Computed values

According to DFT (r2SCAN), CuCoAlO4 in P4122 has an asymptotic Curie temperature of 18 K.

According to hybrid DFT (HSE06), Al on Si's site next to C on O's site in α-quartz SiO2 in P3221 (remark: Al_Si–C_O(0) is lower with its parts further apart) has a (+/0) defect level above the top of the valence band of 3.65 eV and a (+/0) defect level below the bottom of the conduction band of 4.16 eV.

According to r2SCAN + spin-orbit coupling, monoclinic ordered Ge0.4375Si0.5625 in Pm (remark: The undoped crystal's own electrons and holes change the coefficient by 10 μV/K or more up to 10¹⁸ per cm³ at 600 K and up to 10¹⁹ at 900 K, and the second set's often at heavier doping and lower temperature too. Those values hang on the gap, and on giving electrons and holes the same relaxation time. r2SCAN usually makes a gap too narrow. HSE06 gives these bands a gap of 0.95 eV) has a 300 K thermoelectric power (TEP) without doping of -14 μV K⁻¹, a 600 K thermoelectric power (TEP) without doping of -9 μV K⁻¹ and a 900 K thermoelectric power (TEP) without doping of 2 μV K⁻¹.

According to DD-RSH-CAM, Ge on N's site in orthorhombic MgGeN2 in Pna21 (site 4a at 0.1 0.14 0.41) (remark: further charges may be stable) has a (2+/+) defect level above the top of the valence band of 1.28 eV.